Computed values

We ran DFT (r2SCAN) on BiNb₂O₆ [Pnma] and found that its volume is 13.0 Å3/atom.

When TcC [P6̄m2] is calculated with DFT (r2SCAN), the mass density is 9.34 g/cm3, the cohesive energy of the solid is 6.88 eV/atom and the density of states at the Fermi energy is 0.349 per eV per atom.

We ran hybrid DFT (HSE06) on Sm2Ge2O7 [Pnma] (remark: 4f levels left out) and found that its theoretical VBM–CBM gap is 5.67 eV.

We ran r2SCAN+rVV10 on Pb₂HfO₆ [P4₂/mnm] and found that its mass density is 9.46 g/cm3, its energy above the convex hull of competing phases is 44 meV atom⁻¹ and its cohesive energy of the solid is 5.26 eV/atom.

We ran DFT (r2SCAN) on Y₃GaN₂ [P6₃/mmc] and found that its total magnetic moment per atom is 0.00 μB per atom.

When the (1 1 0) surface of D022 HfGa₃ is calculated with DFT (r2SCAN), the surface energy σ is 1.53 J/m².

When Gd₄Fe₃O₁₂ [P1̄] (ion: Cu, by: interstitial, directions: 1) is calculated with a learned potential (on structures that it relaxed and DFT didn't), the lowest barrier to long-range interstitial Cu migration from a machine-learned interatomic potential is 4.62 eV.

When BaSr₂Nb₆F₂₀ [C2/c] is calculated with DFT-PBEsol, the mass density is 4.35 g/cm3 and the energy above the convex hull of competing phases is 22 meV atom⁻¹.

When the (1 0 0) surface of Rb₂K₄Mg₃Si₃Te₆Se₆ [Cmm2] is calculated with DD-RSH-CAM, as a correction to r2SCAN+rVV10, the IP (DD-RSH-CAM) is 3.75 eV and the DD-RSH-CAM electron affinity is 0.59 eV.

When CsBa₆Ti₃Ru₂O₁₈ [P3̄m1] is calculated with r2SCAN+rVV10, the formation enthalpy is -2.77 eV/atom.

When the (2 1 3) surface of HfGa₂Al [I4̄m2] is calculated with DFT (r2SCAN), the surface energy σ is 1.64 J/m².

We ran r2SCAN+rVV10 on ScNb3Si4Se4 [P4mm] and found that its modulus of rigidity (G) is 47 GPa and its modulus of elasticity is 114 GPa.